DFT-r2SCAN predicts that CaCu$_{4}$P$_{3}$ (P4/mmm) has a ΔH$_{f}$ of -0.5 eV atom⁻¹.